Calculations on intermetallic EuPt4Cu (space group P-6m2) with r²SCAN+U, with Eu²⁺ and U = 5 eV yield a position of the lowest unoccupied 4f level (r2SCAN+U) of 9.3 eV and a position of the highest occupied 4f level (r2SCAN+U) of -0.8 eV.
With r²SCAN, we obtain for potassium gold oxide (KAuO2) (space group Cmcm) a crystal density of 5.84 g/cm^3, an energy above the lowest-energy combination of other phases of 6 meV atom⁻¹ and an atomisation energy per atom of 3.39 eV atom⁻¹. When KAuO2 (Pmmm) is measured, the density is 7.06 g/cm³ (X-ray powder diffraction).
Calculations on TlSbTe2 (space group P-1) with r²SCAN+rVV10 yield a crystal density of 7.09 g/cm^3 and an atomisation energy per atom of 2.75 eV atom⁻¹. When TlSbTe2 (R-3m) is measured, the density is 7.34 g/cm³ (X-ray density).
Calculations on thallium silver copper sulfide (TlAgCu2S2) (space group C2/m) with r²SCAN+rVV10 yield a calculated band gap Eg of 0.3 eV.